Simulation summary

Sr2Ga3 (C2/c) was studied in HSE12s, where its D(E) averaged from about 0.4 eV below to about 0.4 eV above EF equals 0.487 states/eV per atom.
Hf3Ni2Ta (Fmm2, orthorhombic) was studied in SevenNet-l3i5 (machine-learned potential), where its frequency of the lowest Γ-point optical mode (negative values denote imaginary frequencies) equals 66.58 1/cm.
Within rev-vdW-DF2, Ge substituting for Al (site 3 of 3) in In4GaAl3Sb8 (Cm) (11.1% Ge) is found to have a computed energy gap between occupied and unoccupied states of 0.000 eV.
A neutral Se vacancy (3-fold site) in CrSn4Se8 (R-3m) (26-atom cell) was studied in GGA-PBEsol, where its D(E) averaged from about 0.4 eV below to about 0.4 eV above EF equals 0.263 states/eV per atom, its spin polarization ratio near the Fermi energy equals 14.61 %, its total spin moment per cell equals 4.133 μB and its max. atomic spin moment ms equals 2.459 μB.